DFT results

crystal & system & method & remark & NQCC C_Q for ¹⁷O [MHz] \\
\hline
reduced-density amorphous InGaZnO$_{4}$ (ρ = 5.24 g cm⁻³) & O atom (bonded to 1 In, 1 Ga and 1 Zn; 3.00 Å from the defect) at interstitial H (charge +1; as a hydroxyl; nearest metals Zn at 2.4 Å, In at 2.6 Å, Zn at 2.6 Å, Zn at 2.8 Å and In at 2.9 Å) & LAK on r2SCAN geometries & such values missed their lab check; a learned potential made the glass & 4.46 \\
amorphous mixed oxide of indium, gallium and zinc in the atomic proportions 5:1:6 & O atom (bonded to 1 In and 3 Zn; 3.81 Å from the defect) at interstitial H (charge -1; as a hydroxyl; nearest metals Zn at 2.3 Å, Zn at 2.3 Å, Zn at 2.5 Å, In at 2.6 Å and Ga at 2.7 Å) & HSE06 on r2SCAN geometries & such values missed their lab check; a learned potential made the glass; it may ionize in a larger cell; metals trap two of the electrons, and in HSE06 such forms are almost never as stable as charge +1; includes a lasting rearrangement of the glass & 1.60 \\